Formula; System; Method; Remark; Average Si 2p binding-energy shift in the initial-state approximation, referenced to the mean of the interior Si atoms [eV]; Lowest value of the initial-state Si 2p core-level shift (CLS) with the mean line inside the Si taken as zero [eV]; Highest Si 2p binding energy shift in the initial-state approximation, referenced to the average inside the silicon [eV]
SiO2 film on the Si(001) substrate in model 4; model's 2 Si atoms bonded to three O and one H in the amorphous SiO2 in a stack; PBEsol on HSE06 geometries; "atoms' shifts narrowly missed their lab check; one small model of the interface; the frozen core made Si's shifts 12% too large in test molecules; includes this model's interface dipole"; 0.79; 0.75; 0.84